Simulation summary

Q: What does r²SCAN-D4/SMD//B3LYP-D4 give for the cleavage of the Si–N bond by H3PO4 in water for the Si(CH3)(NH2)2-NHSiH3 cluster model of SiCN (3 further explicit waters, etchant at 1 mol/L, associative path) (remark: this method missed its lab check; the change with temperature is unreliable; probably overstates the barrier, as another protonated group would leave first; ωB97M-V's Si-N barriers are far below those from measured etch rates)?
A: The base-10 logarithm of the per-bond Eyring rate in s⁻¹ at 80 °C and an etchant concentration of 1 mol L⁻¹ is 5.8 and the base-10 logarithm of the per-bond Eyring rate in s⁻¹ at 160 °C and an etchant concentration of 1 mol L⁻¹ is 6.9.